Calculations on a neutral vacancy on the Co sublattice (site 3 of 3) in hexagonal TiWCo4 (P-6m2) (36-site supercell, all Δμ = 0 relative to the elemental phases) with DFT (r2SCAN) (remark: doubtful: it includes the strain energy of another functional's geometry) yield a ΔEf of 1.30 eV.